Calculated properties

rhombohedral ordered Ta₀.₇₅Nb₀.₂₅C in R3̄m by r2SCAN meta-GGA => net moment 0.00 μB per atom
tetragonal Al₂Ir₄CoMn in P4/mmm by r2SCAN meta-GGA => density 14.47 g/cm³, energy above competing phases 57 meV/atom, cohesive energy 6.05 eV/atom, states at Fermi level 0.34 per eV per atom